First-principles data

r2SCAN+rVV10 run on pristine Ir(111), surface Ir atom (bonded to 9 Ir, and to Si of the adsorbate; level with the adsorbate-free surface's top heavy atom; one of 2 alike) beside reacted SiBr4 (split into Br2Si (on Ir) and 2 × Br (on Ir)), 0.98 nm⁻² coverage (remark: other products may be lower) finished: min. Ir-Ir bond distance = 2.69 Å, d_max(Ir–Ir) = 2.79 Å, length of the Ir-Si bond to the adsorbed species = 2.30 Å